DFT results

As measured, unstrained ZnSe (wurtzite, P63mc) has a band gap of 2.8 eV (0 K, direct).
Task: estimate the GW (G0W0 from HSE06) result for wurtzite zinc selenide (No. 186) (biaxially strained by +2% in the (112̄0) plane).
Answer: calculated direct band gap 2.698 eV

Task: estimate the LDA result for Al₃B₂P₅ (No. 160).
Answer: formation energy per atom -0.26 eV atom⁻¹

Task: estimate the r2SCAN+D3(BJ)-ATM result for KReCl6 (R-3).
Answer: calculated band gap 0.00 eV

Q: What does HSE06 give for InGaAlBSb₄ (No. 82)?
A: The calculated band gap is 0.98 eV.

Task: estimate the PET-OMat-S (machine-learned potential) result for In₃Ga₄P₆As (No. 160).
Answer: formation energy per atom -0.30 eV atom⁻¹

Task: estimate the PBEsol result for Pb₂HfTiO₆ (No. 44) (external pressure of 12 GPa).
Answer: volume 12.8 Å³/atom

Q: What does PBEsol give for Si₅C (No. 156) (biaxially strained by +1.6% in the (0001) plane)?
A: The calculated band gap is 0.00 eV.

Q: What does r2SCAN+D3(BJ) give for AsF3 (Pna21) (at 1.5 GPa) (remark: without LO-TO splitting)?
A: The highest phonon wavenumber at q = 0 (without LO–TO splitting) is 706 cm⁻¹.

Task: estimate the PBEsol result for ScAlSi₂O₇ (No. 5).
Answer: Voigt–Reuss–Hill shear modulus 78.05 GPa, polycrystalline Young's modulus (Hill) 203.5 GPa, ν_VRH 0.304, polycrystalline longitudinal sound velocity 8.938 km s⁻¹ and vt (polycrystal) 4.744 km s⁻¹

Q: What does HSE06 give for AgTlSSe (No. 24)?
A: The calculated band gap is 0.21 eV.

Q: What does LDA give for Mg₂HgZnTe₃S (No. 8) (remark: doubtful: it includes the strain energy of another functional's geometry)?
A: The ΔE_mix vs. I4̄2m Mg₂HgZnS₄ and I4̄2m Mg₂HgZnTe₄ is 20.38 meV per atom.

Task: estimate the MACE-MPA-0 (machine-learned potential) result for Zn4HfSn3O12 (P-1).
Answer: Debye temperature derived from elastic moduli 495.6 K